Computed values

crystal & space group & system & method & remark & surface energy [J m-2] \\
\hline
MoNi8 & No. 139 & (100) facet, d_slab = 7.4 Å & HISS & doubtful: it includes the strain energy of another functional's geometry & 0.24 \\
HgTlCl & No. 129 & (100) facet, d_slab = 6.5 Å & DFT-r2SCAN & - & 0.21 \\
TaNb4CN4 & No. 107 & (110) facet, d_slab = 6.6 Å & DFT-HSE06 & doubtful: it includes the strain energy of another functional's geometry & 1.58 \\
CrNiN2 & No. 122 & (110) facet, d_slab = 9.1 Å & SevenNet-l3i5 (machine-learned potential) & - & 1.07 \\
Ca4InSb & P4/mmm & (101) surface, 4.3 Å film & r2SCAN+SOC & doubtful: it includes the strain energy of another functional's geometry & 0.48 \\
Mg2Pb2SnS5 & R3m & (11-20) surface, 3.9 Å film & vdW-DF2 & doubtful: it includes the strain energy of another functional's geometry & 0.18 \\
Fe3Al2B2 & No. 65 & (110) facet, d_slab = 5.7 Å & optB88-vdW & doubtful: it includes the strain energy of another functional's geometry & 2.88 \\
Fr2Se & No. 225 & (110) facet, d_slab = 11.9 Å & PET-MAD-S 1.6 (machine-learned potential) & - & 0.14 \\
Sc3AgIn2 & No. 123 & (110) facet, d_slab = 7.1 Å & DFT-HSE06 & doubtful: it includes the strain energy of another functional's geometry & 1.13 \\
TaCuZn2 & No. 123 & (110) facet, d_slab = 3.9 Å & MS1 & doubtful: it includes the strain energy of another functional's geometry & 1.76 \\
mitrofanovite Pt3Te4 & - & (11-20) facet, d_slab = 4.0 Å & MS-B86bl & doubtful: it includes the strain energy of another functional's geometry & 0.66 \\
Hf2ZrIrAu2Al3 & Amm2 & (010) surface, 17.5 Å film & r2SCAN+SOC & - & 2.04 \\
BaCuSn & C2/m & (010) surface, 8.7 Å film & DFT-HSE06 & doubtful: it includes the strain energy of another functional's geometry & 0.78 \\
ZrNbW2N4 & P-6m2 & (11-20) surface, 4.4 Å film & DFT-PBEsol & - & 2.16 \\
Sc2CrF8 & No. 12 & (110) facet, d_slab = 15.3 Å & DFT-HSE06 & - & 0.60 \\
Hf6GaSb2 & No. 189 & (10-10) facet, d_slab = 6.5 Å & MACE-MPA-0 (machine-learned potential) & - & 1.35 \\